formula  system  functional  remark  result
amorphous TiO₂ film surface with an areal OH density of 4.1/nm²  inhibitor layer of ethanol (bound by EtOH + OH* → C2H5O* + H2O), 1.46 nm² cell  HSE06-D3(BJ)//r²SCAN+rVV10  r2SCAN+rVV10 missed its lab check on layers' densities and losses; one patch of a glass that a learned potential made; sensitive to the site  saturation packing density, limited by available sites or by a loss of over 0.6 eV in energy gain relative to the first molecule 4.1 molecules per nm²
Al₂O₃(0001) (α phase, clean surface)  Ge atom (in Cl3Ge; bonded to 3 Cl, and to O of the surface) of reacted GeCl4 (split into Cl3Ge (on Al and O) and Cl (on Al)), coverage 0.73 per nm²  r²SCAN ΔSCF on r²SCAN+rVV10 geometries  its lab check passed, but had no case like this; a 3p hole stands in for the 3d one; other products may be lower; less sure, as electrons probably drifted into a level that the hole pulls down  Ge 3d5/2 XPS peak position on a binding-energy scale zeroed at the adsorbate-free surface's vacuum level and calibrated with one measured line 38.11 eV
clean p(2×2)-reconstructed Si(100) surface with asymmetric dimers  SiCl4 adsorbed, 1.18 nm² cell, gas at 10 Pa  transition-state theory on HSE06-D3(BJ)//r²SCAN+rVV10  not checked against measurements  log10 θ_mol,eq (fractional, non-reactive) at 250 °C -6.4
a 4-atom Co cluster on monolayer WSe2  lowest form found, unreacted with the surface  PBEsol  the same calculation in r2SCAN+rVV10 missed its lab check; rests on an intact structure that is metastable against reacting with the surface; a cluster changed between flat and heaped in this method; the flat form isn't level  binding energy per atom relative to isolated adatoms (positive = bound) 0.71 eV; dissociation energy for loss of one atom as an isolated adatom 1.68 eV; formation energy per atom with respect to bulk metal 2.40 eV; Eb = (E_slab + n E_atom − E_cluster/slab)/n 3.42 eV; reaction energy for dissociation into adsorbed fragments of 2 and 2 atoms 0.88 eV